* La3Ga2CrO9 (C2): r²SCAN+U V/N 12 Å³ per atom
* CuTaHfGe₃Se (P4/nmm, tetragonal): r²SCAN heat of formation -0.5 eV atom⁻¹
* LaCaSb₂ (R3̄m, rhombohedral), (101̄7) surface: r²SCAN (remark: perhaps lowered by a distortion) γ_surf 0.5 J/m^2
* Sc5Ge3 (P63/mcm), (10-12) surface: r²SCAN WF 3.7 eV
* Ru₄TaHf₃ (Im3̄m, cubic), (100) surface: r²SCAN γ_surf 2.6 J/m^2
* perovskite ScSmO₃: r²SCAN mass per unit volume 6.37 g/cc, energy above the convex hull of competing phases -25 meV/atom
* SbB3O6 (Cc): r²SCAN bulk modulus B 11 GPa
* MnMoNbZr₃Ge₃ (Imm2, orthorhombic): r²SCAN bulk modulus B 143 GPa
* IrRe₃Y₂ (R3̄m, rhombohedral), (011̄2) surface: r²SCAN γ_surf 2.4 J/m^2
* Ca3Y2Si3O12 (Ia-3d): r²SCAN modulus of rigidity 59 GPa, modulus of elasticity 153 GPa
* YThSi2 (Cmcm), (021) surface: r²SCAN (remark: on (021), next to Th, at a higher saddle than the lowest, with the bond at 1.27 Å) energy of the N₂ dissociation transition state with the r2SCAN functional -0.54 eV
* PdCaTe (F4̄3m, cubic): r²SCAN+rVV10 modulus of rigidity 32 GPa, modulus of elasticity 84 GPa
* Na₃As (Fm3̄m, cubic): r²SCAN+rVV10 net magnetization 0.0 μB/atom
* NdCsTe₂ (R3̄m, rhombohedral), (101̄4) surface: r²SCAN+rVV10 (remark: 4f levels left out) IP 4.5 eV
* KSn2I4Br (Cmcm): r²SCANh heat of formation -0.9 eV atom⁻¹
* CuBaN (C2/c, monoclinic), (001) surface: r²SCAN (remark: on the second side of (001), nearest to N) r2SCAN activation energy for dissociation of adsorbed NH₃ 0.27 eV, energy of the NH₃ dissociation transition state with the r2SCAN functional -0.46 eV
* PtNiSi₂ (Pmc2₁, orthorhombic): r²SCAN mass per unit volume 9.54 g/cc, energy above the convex hull of competing phases 8 meV/atom, electronic DOS g(EF) 0.22 per eV per atom
* ZrMg₂N₂ (P3̄m1, trigonal), (101̄2) surface: r²SCAN+rVV10 γ_surf 1.2 J/m^2
* In₂Tl₂Na₂RbI₇ (I4/mmm, tetragonal): r²SCAN mass per unit volume 4.68 g/cc, energy above the convex hull of competing phases 27 meV/atom, E_coh 2.49 eV atom⁻¹
* AlSiAs₄Te₃ (P3̄, trigonal): r²SCAN+rVV10 V/N 29 Å³ per atom
* La₂NaSb₃SeI (C2/m, monoclinic): r²SCAN+rVV10 mass per unit volume 6.07 g/cc, energy above the convex hull of competing phases 50 meV/atom, E_coh 4.14 eV atom⁻¹, electronic DOS g(EF) 0.10 per eV per atom
* Sc₂TeSe₂ (Fddd, orthorhombic): r²SCAN+rVV10 modulus of rigidity 32 GPa, modulus of elasticity 80 GPa
* KCo20As6 (P-3m1): r²SCAN mass per unit volume 7.65 g/cc, energy above the convex hull of competing phases 92 meV/atom, E_coh 4.21 eV atom⁻¹, electronic DOS g(EF) 0.72 per eV per atom
* W₁₁OsAl₈O₄₈ (P1, triclinic): r²SCAN modulus of rigidity 39 GPa, modulus of elasticity 90 GPa